crystal, symmetry, system, functional, remark, result
BaRh2In, R-3m, -, vdW-DF-C09, -, electronic density of states near the Fermi level (within about 0.2 eV) 0.779 states/eV per atom; average electron speed at the Fermi level 3.480 10⁵ m/s
ZrTi4Ir, C2/m, "(010) surface, 6.7 Å film", DFT-PBEsol, -, electronic density of states near the Fermi level (within about 0.2 eV) 1.591 states/eV per atom
Au3Cu2Ge, P4/mmm, "(110) surface plane, 4.4 Å film", DFT-r2SCAN, doubtful, electronic density of states near the Fermi level (within about 0.2 eV) 0.311 states/eV per atom
CaAgGa4, C2/m, "(110) surface, 10.2 Å film", DFT-HSE06, -, electronic density of states near the Fermi level (within about 0.2 eV) 0.305 states/eV per atom
CaNi4Sb2, I4/mcm, "(100) surface, 7.6 Å film", r2SCAN+rVV10, -, electronic density of states near the Fermi level (within about 0.2 eV) 0.769 states/eV per atom
LaIrIn2, Cmcm, "(010) surface plane, 5.1 Å film", DFT-PBEsol, -, electronic density of states near the Fermi level (within about 0.2 eV) 0.936 states/eV per atom
HfVGa, P4/nmm, "(100) surface plane, 5.5 Å film", DFT-PBEsol, -, electronic density of states near the Fermi level (within about 0.2 eV) 1.188 states/eV per atom
NbCu2, P6/mmm, "(10-10) surface plane, 11.0 Å film", DFT-HSE06, -, electronic density of states near the Fermi level (within about 0.2 eV) 0.417 states/eV per atom